Calculated properties

With DFT (PBEsol), we obtain for α-CNb2 (Pnma) (+2.25% biaxial (001) strain at constant perpendicular cell length) an average nearest-neighbor distance of 2.188 Å, a shortest C–X distance (X in the first shell) of 2.188 Å and a longest C–neighbour distance in the first coordination sphere of 2.257 Å.